Computed values

1. aqueous In(OH)₂(H₂O)-SbH₂ + HCl reaction (In–Sb cleavage, InSb cluster model), 3 further explicit waters, etchant at 1 mol/L, its parts already together, a path on which the metal first binds the new group: ωB97M-V/SMD//B3LYP-D4 (remark: this method missed its lab check; includes the metal's uptake of water; the metal may hold too few waters) ΔEel(separated reactants → reactant complex) -126.5 kJ/mol, electronic energy of TS1 (In–Cl bond formation) relative to the isolated reactants -115.5 kJ/mol, electronic energy of INT1 (scissile bond intact, new group other than water bound to the metal) relative to the isolated reactants -139.5 kJ/mol, second-step (3 H transfers) transition-state electronic energy relative to the reactants at infinite separation 0.1 kJ/mol, electronic energy of the second intermediate (bond intact, new non-water ligand on the metal) relative to separated reactants -55.1 kJ/mol, ΔE_elec of the product complex vs. separated reactants -68.0 kJ/mol
2. Ti-N bond-breaking reaction in wet etching of an oxidized titanium nitride surface (modeled as the cluster Ti(OH)₃-NHTi(OH)₃) by aqueous H₂SO₄, 3 further explicit waters, etchant at 1 mol/L, its parts already together, a path on which the metal first binds the new group: ωB97M-V/SMD//B3LYP-D4 (remark: this method missed its lab check; includes the metal's uptake of water; the metal may hold too few waters; forms with a further bridge, which can be much lower, were left out) ΔEel(separated reactants → reactant complex) -136.0 kJ/mol, electronic energy of TS1 (Ti–O bond formation) relative to the isolated reactants -123.2 kJ/mol, electronic energy of INT1 (scissile bond intact, new group other than water bound to the metal) relative to the isolated reactants -172.3 kJ/mol, E_elec of the Ti–O bond-forming transition state TS2 relative to the sum of the isolated reactant energies -150.7 kJ/mol, electronic energy of the second intermediate (bond intact, new non-water ligand on the metal) relative to separated reactants -172.0 kJ/mol, ΔE_elec of the product complex vs. separated reactants -212.4 kJ/mol
3. the aqueous cleavage of the Si-O bond of Si(OH)2F-OSiH3 (a cluster model of SiO2) by water (helped by NH4⁺), 3 further explicit waters, etchant at 1 mol/L, associative path: ωB97M-V/SMD//B3LYP-D4 (remark: this method missed its lab check) ΔEel(separated reactants → reactant complex) -52.2 kJ/mol, electronic energy of TS1 (Si–O bond formation) relative to the isolated reactants -21.1 kJ/mol, electronic energy change from the separated reactants to the first intermediate (adduct) -35.8 kJ/mol, electronic energy of the second saddle point (H transfer) relative to the separated-reactant asymptote -21.4 kJ/mol, electronic energy of the second intermediate (adduct) relative to the isolated reactants -18.4 kJ/mol, relative electronic energy of TS3 (H transfer, separated reactants set to zero) -15.1 kJ/mol
4. reaction of the F⁻ anion with GeH₂(OH)–SiH₃ (model compound for SiGe) that cleaves the Ge–Si linkage in water, 3 further explicit waters, etchant at 1 mol/L, associative path: ωB97M-V/SMD//B3LYP-D4 (remark: this method missed its lab check) ΔEel(separated reactants → reactant complex) -40.9 kJ/mol, electronic energy change from the separated reactants to the first intermediate (adduct) -25.7 kJ/mol, electronic energy of IM2 (bond cleaved, new group attached to the centre) with respect to the isolated reactants 69.4 kJ/mol, electronic energy of the third intermediate relative to the separated reactants (with the bond broken and a new group on the center) 65.6 kJ/mol, electronic energy of TS4 (H transfer) relative to the separated reactants 79.4 kJ/mol, ΔE_elec of the product complex vs. separated reactants -40.0 kJ/mol